Calculated properties

- Ru4RhAl5 intermetallic [P4/mmm], point defect Co_Ru (site 1 of 2), 1/16 substitution: MACE-MPA-0 (machine-learned potential) energy of substitution 0.15 eV
- TiPdZn2 intermetallic [F-43m], point defect Va_Zn^0 (next to 4 Pd and 4 Zn), supercell size: 32 atoms: DFT-HSE06 density of electronic states g(E) within roughly 0.4 eV on either side of the Fermi level 0.408 states/eV per atom
- Mg3Cd2HgTe6 [Cm]: DFT-PBEsol calculated largest eigenvalue gap in the neighborhood of the Fermi level 0.967 eV, calculated occupied-unoccupied gap 0.967 eV
- (100)-oriented ordered GaP0.4Sb0.6 surface [Imm2], slab thickness = 4.1 Å: r²SCAN-L (remark: doubtful: it includes the strain energy of another functional's geometry) surface energy 0.45 J/m²
- Pt3NiSe8 [R-3m]: optB86b-vdW density of electronic states g(E) within roughly 0.4 eV on either side of the Fermi level 0.261 states/eV per atom
- (010)-oriented KGeF2Cl surface [P21/m], slab thickness = 5.9 Å: DFT-HSE06 surface energy 0.10 J/m²
- Co2Pt3Ni4 intermetallic [C2/m]: DFT-r2SCAN unit-cell parameter a 11.02 Å, unit-cell parameter b 3.595 Å, length of lattice vector c 5.897 Å, ρ_calc 14.01 g cm⁻³, average nearest-neighbor distance ⟨d_NN⟩ 2.520 Å, lattice angle β of the conventional cell 107.9 degrees
- Ca3Cu2Al7 intermetallic [C2/m], (100) surface, slab thickness = 4.5 Å: MACE-MPA-0 (machine-learned potential) surface energy 0.86 J/m²